- As₂SnZn (P4̄m2, tetragonal): r²SCAN+rVV10 energy separation ΔE to the next valence band 0.00 eV
- PbCH5SBr3 (Pm): DFT-r2SCAN energy separation ΔE to the next valence band 1.07 eV
- Bi₂Na₃S₆Tm (C2/m, monoclinic): DFT-r2SCAN energy separation ΔE to the next valence band 0.54 eV
- C₂₂H₄F₁₀N₄O₂ (P1̄, triclinic): r²SCAN+rVV10 energy separation ΔE to the next valence band 0.46 eV
- Au₂F₇Rb (C2/c, monoclinic): DFT-r2SCAN energy separation ΔE to the next valence band 0.11 eV
- struvite (NH₄MgPO₄·6H₂O): r²SCAN+rVV10 energy separation ΔE to the next valence band 0.00 eV
- Nb₂O₂₃Rb₄Si₈ (P1̄, triclinic): DFT-r2SCAN energy separation ΔE to the next valence band 0.06 eV
- RbAg(SeO4)2 (C2/m): DFT-r2SCAN energy separation ΔE to the next valence band 0.02 eV
- Cl₆InKPb₂ (R3, rhombohedral): r²SCAN+rVV10 energy separation ΔE to the next valence band 0.78 eV
- ZnC4O4·2H2O (C2/c): DFT-r2SCAN energy separation ΔE to the next valence band 0.03 eV
- HoN₃Y₂ (P3̄m1, trigonal): DFT-r2SCAN energy separation ΔE to the next valence band 0.00 eV
- BrI₅Rb₂Th (I4mm, tetragonal): r²SCAN+rVV10 energy separation ΔE to the next valence band 0.00 eV
- Cl₇Mg₂Rb₃ (I4/mmm, tetragonal): r²SCAN+rVV10 energy separation ΔE to the next valence band 0.00 eV
- ClF₄Rb₅ (C2/m, monoclinic): r²SCAN+rVV10 energy separation ΔE to the next valence band 0.23 eV
- AgAuBa₄O₆ (Cmcm, orthorhombic): DFT-r2SCAN energy separation ΔE to the next valence band 0.20 eV
- parakeldyshite (Na₂O₇Si₂Zr): DFT-r2SCAN energy separation ΔE to the next valence band 0.07 eV
- BiCa₃Te (Cmce, orthorhombic): r²SCAN+rVV10 energy separation ΔE to the next valence band 0.60 eV
- Cs₂Pa₂S₇Sr (I4/mmm, tetragonal): r²SCAN+rVV10 energy separation ΔE to the next valence band 0.00 eV
- P₇Sr (P2₁/c, monoclinic): DFT-r2SCAN energy separation ΔE to the next valence band 0.00 eV
- ordered Rb₀.₅Li₁.₅Te (C2/m, monoclinic): r²SCAN+rVV10 energy separation ΔE to the next valence band 0.10 eV
- C₂₈H₂₈N₂O₄ (P1̄, triclinic): r²SCAN+rVV10 energy separation ΔE to the next valence band 0.00 eV
- Nb₂S₁₁Tl₄ (P1̄, triclinic): r²SCAN+rVV10 energy separation ΔE to the next valence band 0.05 eV
- BaCl₂O₆ (Fdd2, orthorhombic): DFT-r2SCAN energy separation ΔE to the next valence band 0.00 eV
- CeN₂Na₂ (P3̄m1, trigonal): r²SCAN+rVV10 energy separation ΔE to the next valence band 0.55 eV
- Ag₂Ba₂CeS₅ (C2/m, monoclinic): r²SCAN+rVV10 energy separation ΔE to the next valence band 0.19 eV
- Zr2ON2 (I4/mmm): DFT-r2SCAN energy separation ΔE to the next valence band 1.27 eV
- Br₆RbRuTl (P312, trigonal): r²SCAN+rVV10 energy separation ΔE to the next valence band 0.00 eV
- C₁₄H₁₄Cl₄O (P1̄, triclinic): r²SCAN+rVV10 energy separation ΔE to the next valence band 0.12 eV
- Ba₂LaNbO₆ (C2/m, monoclinic): DFT-r2SCAN energy separation ΔE to the next valence band 0.04 eV
- Sr5(AsO4)3Cl (P63/m): DFT-r2SCAN energy separation ΔE to the next valence band 0.00 eV
- C₁₈H₁₈O₄S₂ (C2, monoclinic): r²SCAN+rVV10 energy separation ΔE to the next valence band 0.28 eV
- AuInSe₂ (I4̄2m, tetragonal): r²SCAN+rVV10 energy separation ΔE to the next valence band 0.45 eV